DFT results

ferroelectric orthorhombic hafnium oxide, vacancy–Sc defect pair (V_{O}–Sc_{Hf}), charge +2, spin 1/2, on the O site with 3 Hf at a mean 2.10 Å, about C1 symmetry
functional: PBEsol on HSE06 geometries
remark: the electron may be partly the host's own
spin population summed over all Hf atoms: -0.03 electrons
spin population summed over all O atoms: 1.04 electrons
spin population summed over all Sc atoms: -0.01 electrons